First-principles data

compound, theory, shortest bond from adsorbate C to surface Ni [Å], shortest bond from adsorbate N to surface Ni [Å], longest C-N bond length within the adsorbate [Å], C-C bond length within the adsorbate [Å]
CH3N(C)CH2CNCH adsorbed on Ni(111), rev-vdW-DF2, 1.82, 2.17, 1.46, 1.53